CuAu3Ag2Sn2 in Pn-3m by r²SCAN => density 12.43 g/cm³, mean distance to the nearest neighbour 2.886 Å, lattice constant a 6.665 Å, mean distance from Cu to its 8 nearest neighbours 2.886 Å, mean distance from Au to its 8 nearest neighbours 2.886 Å
cubic Se3S in Im-3m by GGA-PBEsol => density 5.479 g/cm³, mean distance to the nearest neighbour 2.731 Å, lattice constant a 5.463 Å, mean distance from Se to its 6 nearest neighbours 2.731 Å, mean distance from S to its 6 nearest neighbours 2.731 Å